Calculated properties

trigonal In4P2AsSb (space group P3m1), -3% isotropic strain within the (0001) plane | PBEsol | lowest q = 0 optical phonon frequency ν_opt (minus sign if imaginary) 25.86 1/cm
tetragonal HfPtO4 (space group I41md) | WC | lowest q = 0 optical phonon frequency ν_opt (minus sign if imaginary) 56.49 1/cm